First-principles data

compound  space group  system  theory  remark  result
CoPd<sub>3</sub>S  Cc, no. 9  -  a learned potential, on a structure that the potential relaxed and DFT didn't  -  V<sub>MLIP</sub> (MLIP-relaxed geometry, not DFT-relaxed) 13.89 Å^3/atom; formation energy from a machine-learning potential on its own relaxed structure without DFT relaxation -0.142 eV atom⁻¹; machine-learned force field energy above the hull of competing phases (MLFF-optimised geometry, not optimised by DFT) 98 meV per atom
Ti<sub>3</sub>MoN<sub>5</sub>  Cmc2<sub>1</sub>, no. 36  -  DFT (r2SCAN)  -  E<sub>form</sub> -1.5 eV atom⁻¹
Sr2AlIrS5  P3m1  -  DFT (r2SCAN)  -  calculated energy gap 1.3 eV
Cu<sub>5</sub>V<sub>2</sub>O<sub>10</sub>  P-3m1, no. 164  -  r2SCAN+U  -  net magnetization per magnetic atom after relaxation of the spin directions 0.00 μB
Li<sub>5</sub>N  Pmmm, no. 47  -  DFT (r2SCAN)  -  mass density 0.93 g/cm³; E<sub>compound</sub> − E<sub>competing</sub> phases 11 meV per atom; cohesion energy 2.40 eV atom⁻¹; density of states at the Fermi level 0.14 per eV per atom
VCr2P3  Pnma  no spin  DFT (r2SCAN)  -  E<sub>form</sub> -0.6 eV atom⁻¹
Ti<sub>2</sub>Fe<sub>2</sub>Ir<sub>2</sub>GaGe  P-4m2, no. 115  double counting: fixed, bands: pbesol, kelvin: 600  PBEsol+DMFT at 600 K with a fixed double counting, paramagnetic  -  DMFT gap in the paramagnetic phase 0.0 eV; DMFT mass renormalization 2.10; DMFT electronic specific heat coefficient per formula unit 43.5 mJ/(mol K²); maximum persistent local magnetic moment along one axis in the paramagnetic state (DMFT) 0.80 μB; largest unscreened (instantaneous) local moment along one axis within DMFT 1.82 μB
Co2Rh3Ge3  Pbam  -  DFT (r2SCAN)  -  average volume per atom 13 Å^3/atom
CoSi  P2<sub>1</sub>/c, no. 14  (10-3) facet, no spin  DFT (r2SCAN)  -  E<sub>surf</sub> 2.1 J m⁻²
Ag2HfIrO5  P1  -  DFT (r2SCAN)  the magnetic order is undecided  largest atomic magnetic moment 0.67 μB; spontaneous magnetization 0.04 T; absolute value of the spin polarization at E<sub>F</sub> 10 %
P<sub>12</sub>O<sub>25</sub>  P2<sub>1</sub>/m, no. 11  -  r2SCAN+rVV10  -  G 31 GPa; Young's modulus (Y) 76 GPa
AgScMoO5  P63/mmc  -  DFT (r2SCAN)  -  E<sub>form</sub> -2.3 eV atom⁻¹